rSCAN predicts that rhombohedral ScYP₂ (space group R3̄m, no. 166) (remark: doubtful: it includes the strain energy of another functional's geometry) has a heat of formation of -1.78 eV atom⁻¹.
DFT (PBEsol) predicts that rhombohedral Sn₃ZrS₈ (space group R3̄m, no. 166) has a heat of formation of -0.67 eV atom⁻¹.
HSE06 hybrid DFT predicts that trigonal Al₂BaGe₂O₈ (space group P3̄, no. 147) (remark: doubtful: it includes the strain energy of another functional's geometry) has a heat of formation of -2.62 eV atom⁻¹.
HSE06 hybrid DFT gives trigonal Ga₂Mo₃TiC₂ (space group P3m1, no. 156) (remark: doubtful: it includes the strain energy of another functional's geometry) a heat of formation of -0.38 eV atom⁻¹.
MACE-MPA-0 (machine-learned potential) predicts that monoclinic Y₄ScInSb₆ (space group Cm, no. 8) has a heat of formation of -0.69 eV atom⁻¹.
HSE06 hybrid DFT predicts that trigonal MoW₃Si₂C₆ (space group P3m1, no. 156) has a heat of formation of 0.44 eV atom⁻¹.
RPA@r2SCAN predicts that cubic RhMoVTa (space group F4̄3m, no. 216) has a heat of formation of -0.25 eV atom⁻¹.
PBEsol+D4 predicts that trigonal Li₆OTe₂ (space group P3̄m1, no. 164) has a heat of formation of -1.27 eV atom⁻¹.
DFT (PBEsol) gives NiZnGa (space group Imma) a heat of formation of -0.28 eV atom⁻¹.
PET-OMat-S (machine-learned potential) gives orthorhombic AlGaInP₃ (space group Pmm2, no. 25) a heat of formation of -0.41 eV atom⁻¹.
WC gives rhombohedral InLuTe₂ (space group R3m, no. 160) (remark: doubtful: it includes the strain energy of another functional's geometry) a heat of formation of -0.84 eV atom⁻¹.
MACE-MPA-0 (machine-learned potential) predicts that monoclinic SnZnLi₂SeTe₃ (space group Cm, no. 8) has a heat of formation of -0.64 eV atom⁻¹.
r2SCAN+rVV10 gives trigonal Sn₃TiS₃Se₅ (space group P3m1, no. 156) a heat of formation of -0.70 eV atom⁻¹.
r2SCAN meta-GGA predicts that rhombohedral NaLuSSe (space group R3̄m, no. 166) has a heat of formation of -1.80 eV atom⁻¹.
MACE-MPA-0 (machine-learned potential) predicts that AlSbO4 (space group P21/c) has a heat of formation of -2.26 eV atom⁻¹.
r2SCAN-L predicts that monoclinic TiZrSe₆ (space group Pm, no. 6) (remark: doubtful: it includes the strain energy of another functional's geometry) has a heat of formation of -1.02 eV atom⁻¹.